At the r2SCAN level, gold substituting for aluminum (Au_{Al}) in cubic Al3GaP4 (space group #215) (an ordered alloy) shows a Bader charge on Au for defect charge state q = +1 of -0.10 e, a Bader charge on Au for defect charge state q = -1 of -0.18 e and a Bader charge on Au for defect charge state q = -2 of -0.26 e.
According to r2SCAN+rVV10, gold substituting for molybdenum (Au_{Mo}) in alpha-MoTe2 (remark: this charge state isn't settled) has a Bader charge on Au for defect charge state q = +2 of -0.37 e and a Bader charge on Au for defect charge state q = -2 of -0.38 e.